monoclinic ordered SiSe0.5S0.5 (C2) was studied in HISS (remark: doubtful: it includes the strain energy of another functional's geometry), where its excess enthalpy over a mechanical mixture of C2/m SiS and C2/m SiSe equals 0.787 meV atom⁻¹.

Within hybrid DFT (HSE06), monoclinic ordered SiSe0.25S0.75 (C2) (remark: doubtful: it includes the strain energy of another functional's geometry) is found to have an excess enthalpy over a mechanical mixture of C2/m SiS and C2/m SiSe of 0.086 meV atom⁻¹.